DFT results

When NiSiS (Pca21) is calculated with r2SCAN, the electron band mass is 0.99 m_0.
When rhombohedral Sc$_3$InAlN$_5$ (R3m, no. 160) is calculated with rev-vdW-DF2, the electron band mass is 0.47 m_0.
We ran rev-vdW-DF2 on triclinic As$_2$S$_3$ (P-1, no. 2) (biaxially strained by +1% in the (001) plane) and found that its electron band mass is 0.64 m_0.
When triclinic C$_{18}$H$_{14}$O$_2$S$_2$ (P-1, no. 2) is calculated with r²SCAN+D3(BJ), the electron band mass is 1.21 m_0.
We ran r2SCAN on tetragonal ordered Zr$_{0.75}$Ti$_{0.25}$O$_2$ (I-42m, no. 121) (+1.6% (001) biaxial strain, out-of-plane dimension fixed) and found that its electron band mass is 2.61 m_0.
We ran GAM on orthorhombic ScIn$_3$AlN$_5$ (Imm2, no. 44) and found that its electron band mass is 0.13 m_0.
When triclinic CH$_8$N$_4$O$_4$Te (P-1, no. 2) is calculated with HSE06+D3(BJ), the electron band mass is 0.96 m_0.
We ran LDA on monoclinic Ge$_2$H$_{12}$B$_2$N$_2$ (P2$_1$/c, no. 14) (1 GPa) and found that its electron band mass is 0.61 m_0.
We ran PBEsol on Sr12Si3GeO4 (Pm) (+3% uniaxial strain along [001], other dimensions held) and found that its electron band mass is 0.16 m_0.
When monoclinic FeNb$_2$S$_6$ (Cm, no. 8) (-1.6% [010] uniaxial strain) is calculated with r²SCAN+D3(BJ), the electron band mass is 0.96 m_0.
We ran HSEsol on SrZn2O3 (Immm) and found that its electron band mass is 0.31 m_0.
We ran LDA on tetragonal Ba$_2$AgAuTe$_2$F$_2$ (P-4m2, no. 115) and found that its electron band mass is 0.21 m_0.
We ran TPSS on orthorhombic BAlN$_2$ (Pca2$_1$, no. 29) (+3% (001) biaxial strain, out-of-plane dimension fixed) and found that its electron band mass is 0.65 m_0.
We ran r²SCAN+D3(BJ) on monoclinic C$_6$HCl$_2$N$_3$O$_6$ (C2, no. 5) (1.5 GPa) (remark: doubtful) and found that its electron band mass is 4.62 m_0.
We ran PBEsol on monoclinic Ba$_4$Cu$_2$S$_5$O (C2/m, no. 12) and found that its electron band mass is 0.34 m_0.
We ran vdW-DF-cx on monoclinic YInCl$_6$ (C2/c, no. 15) and found that its electron band mass is 1.10 m_0.
When rhombohedral MgAuCl$_3$ (R-3, no. 148) is calculated with MGGAC, the electron band mass is 0.59 m_0.
When monoclinic C$_2$H$_5$N$_3$S$_3$ (Cc, no. 9) is calculated with rVV10 (remark: doubtful), the electron band mass is 4.00 m_0.
When C14H12N2O4 (P-1) is calculated with sX-LDA (remark: doubtful), the electron band mass is 2.95 m_0.
When tetragonal Al$_4$CN$_2$Se (I-42m, no. 121) is calculated with PBEsol+D3(BJ), the electron band mass is 0.21 m_0.
When orthorhombic Rb$_2$PdS$_2$ (Cmc2$_1$, no. 36) is calculated with vdW-DF3-opt1, the electron band mass is 0.76 m_0.
When monoclinic In$_2$S$_3$ (Cc, no. 9) (-4.5% uniaxial deformation along [010], cell otherwise fixed) is calculated with HSE06, the electron band mass is 0.23 m_0.
When rhombohedral AgNbO$_3$ (R-3, no. 148) is calculated with LDA, the electron band mass is 1.74 m_0.
We ran r2SCAN on tetragonal Fr$_2$PtH$_4$ (I4/mmm, no. 139) and found that its electron band mass is 0.51 m_0.